crystal	symmetry	system	functional	remark	lattice thermal conductivity at 200 K [W/(m K)]	lattice thermal conductivity at 400 K [W/(m K)]	lattice thermal conductivity at 600 K [W/(m K)]
3C-SiC	F-43m	interstitial F, charge -1, no free-carrier scattering, 1e20 defects/cm³	PBEsol (partly with r2SCAN force constants) + T-matrix and Boltzmann transport	the same calculation in r2SCAN missed its lab check on dopants that give free carriers; the defect's scattering is probably a little low; may not be converged in the phonon mesh	463	218	146